First-principles data

dried amorphous SiO2, with strained, exposed Si and 1.4 free OH per nm², surface O atom (bonded to Si, and to Al of the adsorbate; 0.9 Å below the adsorbate-free surface's top heavy atom) beside reacted AlMe2Cl (split into CH3AlCl (on O) and CH3 (on Si)), coverage 0.69 per nm² by r²SCAN on r²SCAN+rVV10 geometries (remark: one small patch, and a learned potential made the glass; the surface is metastable, as it has a lower form; other products may be lower) -> Bader effective charge of oxygen in the ground state -1.62 e, final-state Bader charge of O, including the core-hole charge -0.89 e
monoclinic HfO2(-111) hydroxylated to 2.3 bridged and 2.3 terminal OH groups/nm², surface O atom (bonded to 3 Hf, and to Si of the adsorbate; 1.0 Å below the adsorbate-free surface's top heavy atom) beside intact adsorbed Si2Cl6, coverage 0.76 per nm² by r²SCAN on r²SCAN+rVV10 geometries (remark: partly dissociated, with a bond stretched by over 18%; at best metastable, as a reacted form is lower) -> Bader effective charge of oxygen in the ground state -1.49 e, final-state Bader charge of O, including the core-hole charge -0.90 e